Simulation summary

According to r2SCAN ΔSCF on r2SCAN+rVV10 geometries, a C atom (in CO; bonded to O, and to Ru of the surface) of reacted Co(CO)3(NO) (split into C2CoNO3 (on Al and Ru) and CO (on Ru)) on bare RuAl(110) (coverage 1.00 per nm²) (remark: its lab check passed, but had no case like this; other products may be lower) has a C 1s core-level binding energy (CLBE, Fermi-level reference, aligned to one measured peak) of 285.62 eV.
According to harmonic transition-state theory on RPBE//rev-vdW-DF2, Cl elimination from adsorbed cyclo[CH(SiCl2)CHCHCHCH] to adsorbed cyclo[CH(SiCl)CHCHCHCH] plus adsorbed Cl on the Si-terminated NbSi2(10-12) surface has a log10 of the forward rate constant in s⁻¹ at 200 °C of 11.4, a log10 of the forward rate constant in s⁻¹ at 300 °C of 11.6, a log10 of the forward rate constant in s⁻¹ at 400 °C of 11.8 and a log10(k_rev/s⁻¹) at 300 °C, per site at unit coverages of 7.5.
At the rev-vdW-DF2 level, the reaction RhCl(PF3)2* → RhCl(PF3)* + PF3* on Rh(111) (remark: this method missed its lab check; it probably has a faster way to split) shows a reaction barrier measured from the adsorbed reactant of 0.13 eV and an ETS − E(gas-phase reactant) of -3.20 eV.
According to ωB97M-V//ωB97X-D3(BJ), gaseous CoBr3 (name: cobalt tribromide) has a ground-state spin multiplicity (2S + 1) of 5.
At the binary-encounter-Bethe (BEB) theory on Hartree-Fock orbitals with an ωB97M-V threshold level, gaseous SnCl4(SMe2) (name: tetrachloro(dimethyl sulfide)tin) (remark: not checked against measurements) shows a peak total electron-impact ionisation cross-section of 24.0 Å² and an energy of the electron-impact ionisation cross-section maximum of 70 eV.
At the ωB97M-V//PBE0-D3(BJ) level, gaseous SbMe2 shows a ground-state multiplicity of 2.
According to HSE06//r2SCAN+rVV10, the removal of one surface atom as TiCl4(g) on initially clean rutile TiO2(110) with 7.8 O atoms per nm² each replaced by 2 Cl atoms (1.15 nm² surface cell) (remark: not checked against measurements; a rebuilt layer, which a real surface needn't reach; an upper bound; sensitive to the slab's thickness) has a ΔE_removal at the most favorable site found, with any ligands drawn from the surface of -0.71 eV.
According to r2SCAN-D4//ωB97X-D3(BJ), the gas-phase ion-pair formation e⁻ + GeMe3(StBu) → GeMe3⁺ + StBu⁻ + e⁻ (remark: not checked against measurements) has a 0 K thermochemical threshold energy of 7.65 eV.